DFT results

Formula & System & Method & Remark & Result \\
\hline
amorphous Si$_3$N$_4$ surface with 4.3 NH$_2$ nm⁻² and 4.3 NH nm⁻² & reaction Mo(CO)6 → Mo(CO)5* + CO at a full inhibitor layer of butyltrihydroxysilane (bound by Si(nBu)(OH)3 + NH2* → SiC4H11O3* + NH3; 3.4 per nm²), less one molecule per cell,, 1.16 nm² supercell, gas pressure 10 Pa & transition-state theory on r2SCAN+rVV10 & not checked against measurements; from a constrained structure, not a true saddle; its edge-sharing tetrahedra may be unusually reactive; one patch of a glass that a learned potential made; the reference layer relaxed to a lower form; the slab has a lower form; with estimated vibrations & log10 of the first-order pre-exponential factor for reaction of the adsorbed species in s⁻¹ at 250 °C 12.2; decadic logarithm of the rate coefficient in s⁻¹ for reaction out of the adsorbed state at 250 °C -2.9 \\
bare W(110) slab & reaction [C2H3O2]* + Mo(NMe2)4 → NMe2* + [C2H3O2]Mo(NMe2)3* (Mo(NMe2)4 = tetrakis(dimethylamido)molybdenum) at a full inhibitor layer of acetic acid (bound by AcOH → C2H3O2* + ½ H2; 7.4 per nm²), 1.48 nm² supercell, gas pressure 10 Pa & transition-state theory on r2SCAN+rVV10 & not checked against measurements; from a constrained structure, not a true saddle; with estimated vibrations & log10 of the first-order pre-exponential factor for reaction of the adsorbed species in s⁻¹ at 250 °C 8.6; decadic logarithm of the rate coefficient in s⁻¹ for reaction out of the adsorbed state at 250 °C -71.8 \\
bare TiN(100) & reaction RuCp2 → C10H9Ru* + H* (by C-H scission, on the surface's metal atoms; RuCp2 = bis(cyclopentadienyl)ruthenium) at a full inhibitor layer of acetic acid (bound by AcOH → C2H3O2* + ½ H2; 5.6 per nm²), 1.78 nm² cell, gas at 10 Pa & transition-state theory on r2SCAN+rVV10 & not checked against measurements; from a constrained structure, not a true saddle; with estimated vibrations & log10 of the first-order pre-exponential factor for reaction of the adsorbed species in s⁻¹ at 250 °C 12.8; decadic logarithm of the rate coefficient in s⁻¹ for reaction out of the adsorbed state at 250 °C -33.1 \\
model Ru native oxide: disordered RuO$_2$ overlayer on Ru(0001), 3.8 OH per nm² & reaction HfCl4 → HfCl3* + Cl* at a full inhibitor layer of aniline (bound by aniline + OH* → C6H6N* + H2O; 3.8 per nm²), 1.57 nm² supercell, gas pressure 10 Pa & transition-state theory on r2SCAN+rVV10 & not checked against measurements; from a constrained structure, not a true saddle; one patch of a glass that a learned potential made; the top may be a constrained point on the way into the layer; with estimated vibrations & log10 of the first-order pre-exponential factor for reaction of the adsorbed species in s⁻¹ at 250 °C 13.5; decadic logarithm of the rate coefficient in s⁻¹ for reaction out of the adsorbed state at 250 °C 2.9 \\
amorphous SiO$_2$ surface bearing 4.1 OH groups per nm² & reaction O-[C5H15N2Si]* + MoO2Cl2 → O-MoOCl2(O[C5H15N2Si])* at a full inhibitor layer of tris(dimethylamino)(methyl)silane (bound by SiMe(NMe2)3 + H* → SiC5H15N2* + C2H7N; 1.4 per nm²), less one molecule per cell,, 1.45 nm² supercell, gas pressure 10 Pa & transition-state theory on r2SCAN+rVV10 & not checked against measurements; one patch of a glass that a learned potential made; the slab has a lower form; with estimated vibrations & log10 of the first-order pre-exponential factor for reaction of the adsorbed species in s⁻¹ at 400 °C 13.2; decadic logarithm of the rate coefficient in s⁻¹ for reaction out of the adsorbed state at 400 °C -3.3 \\
a-TiO$_2$ (OH coverage 4.1 nm⁻²) after Ru(dmbd)(CO)$_3$(g) → Ru(dmbd)(CO)$_2$(ads) + CO(g) & reaction Ru(dmbd)(CO)2* + H2 → Ru(dmbd)(CO)(H2)* + CO, 1.46 nm² supercell, gas pressure 10 Pa & transition-state theory on r2SCAN+rVV10 & not checked against measurements; one patch of a glass that a learned potential made; the ligand could probably leave far faster unaided; with estimated vibrations & log10 of the first-order pre-exponential factor for reaction of the adsorbed species in s⁻¹ at 250 °C 14.2; decadic logarithm of the rate coefficient in s⁻¹ for reaction out of the adsorbed state at 250 °C -3.7 \\
hydroxylated monoclinic ZrO2(-111), with 4.5 bridging OH per nm² & reaction HfCl4 → HfCl3* + Cl*, 1.33 nm² cell, gas at 10 Pa & transition-state theory on r2SCAN+rVV10 & this method missed its lab check on sticking probabilities; an unconfirmed saddle; includes a rearrangement of the surface; the saddle may be that of another motion; with estimated vibrations & log10 of the first-order pre-exponential factor for reaction of the adsorbed species in s⁻¹ at 250 °C 13.2; decadic logarithm of the rate coefficient in s⁻¹ for reaction out of the adsorbed state at 250 °C -0.4 \\
Cu$_2$O(100) with 5.6×10¹⁴ cm⁻² bridging OH (copper native oxide model) & reaction O-[C6H11]* + Hf(NMe2)4 → O-Hf(NMe2)3* + [C6H11]NMe2 (Hf(NMe2)4 = tetrakis(dimethylamido)hafnium) at a full inhibitor layer of 3-hexyne (bound by hexyne + H* → C6H11*; 2.8 per nm²), less one molecule per cell,, 1.43 nm² supercell, gas pressure 10 Pa & transition-state theory on r2SCAN+rVV10 & not checked against measurements; an unconfirmed saddle; with estimated vibrations & log10 of the first-order pre-exponential factor for reaction of the adsorbed species in s⁻¹ at 250 °C 8.6; decadic logarithm of the rate coefficient in s⁻¹ for reaction out of the adsorbed state at 250 °C -4.9 \\
bare Cu(111) & reaction [C4H4N]* + Hf(NMe2)4 → NMe2* + [C4H4N]Hf(NMe2)3* (Hf(NMe2)4 = tetrakis(dimethylamido)hafnium) at a full inhibitor layer of pyrrole (bound by pyrrole → C4H4N* + ½ H2; 4.0 per nm²), 1.48 nm² cell, gas at 10 Pa & transition-state theory on r2SCAN+rVV10 & not checked against measurements; with estimated vibrations & log10 of the first-order pre-exponential factor for reaction of the adsorbed species in s⁻¹ at 250 °C 9.9; decadic logarithm of the rate coefficient in s⁻¹ for reaction out of the adsorbed state at 250 °C -7.7 \\
bare Mo(110) & reaction Ru(tmm)(CO)3 → C7H5O3Ru* + H* (by C-H scission; Ru(tmm)(CO)3 = tricarbonyl(trimethylenemethane)ruthenium) at a full inhibitor layer of aniline (bound by aniline → C6H6N* + ½ H2; 2.6 per nm²), 1.54 nm² cell, gas at 10 Pa & transition-state theory on r2SCAN+rVV10 & not checked against measurements; the inhibitors move aside, over an unknown barrier; with estimated vibrations & log10 of the first-order pre-exponential factor for reaction of the adsorbed species in s⁻¹ at 250 °C 10.6; decadic logarithm of the rate coefficient in s⁻¹ for reaction out of the adsorbed state at 250 °C -11.8 \\
2×1-reconstructed Si(100) with both atoms of each dimer terminated by one H apiece & reaction Si-H* + HfCl4 → Si-Cl* + HfHCl3 at a full inhibitor layer of butylphosphonic acid (bound by BuPO3H2 + H* → PC4H10O3* + H2; 5.1 per nm²), less one molecule per cell,, 1.18 nm² supercell, gas pressure 10 Pa & transition-state theory on r2SCAN+rVV10 & not checked against measurements; with estimated vibrations & log10 of the first-order pre-exponential factor for reaction of the adsorbed species in s⁻¹ at 250 °C 13.1; decadic logarithm of the rate coefficient in s⁻¹ for reaction out of the adsorbed state at 250 °C -3.9 \\
bare Ru(0001) slab & reaction MoCl5 → MoCl4* + Cl* at a full inhibitor layer of acetic acid (bound by AcOH → C2H3O2* + ½ H2; 7.6 per nm²), less one molecule per cell,, 1.57 nm² supercell, gas pressure 10 Pa & transition-state theory on r2SCAN+rVV10 & not checked against measurements; from a constrained structure, not a true saddle; the adsorbed precursor is ionized, so this holds only at about one per cell; the inhibitors move aside, over an unknown barrier; the top may be a constrained point on the way into the layer; with estimated vibrations & log10 of the first-order pre-exponential factor for reaction of the adsorbed species in s⁻¹ at 400 °C 12.2; decadic logarithm of the rate coefficient in s⁻¹ for reaction out of the adsorbed state at 400 °C 8.3 \\